DFT-PBEsol gives CaIr2B2 [Fddd] a calculated bandgap energy of 0.00 eV.

DFT-HSE06 gives Mn2Co3NiAu2N [#42] a total magnetic moment per atom of 1.54 Bohr magnetons per atom.

r2SCAN+D3(BJ) gives the (100) surface of NaMg2InSe4 [I-42m] (9.4 Å film) a calculated minimum direct band gap of 1.882 eV.

PBEsol+DMFT predicts that Sr3TiCr2O9 [#156] has a highest long-lived on-site d-electron moment in the paramagnetic (PM) phase of 1.722 Bohr magnetons and a largest equal-time local magnetic moment of any d shell of 2.277 Bohr magnetons.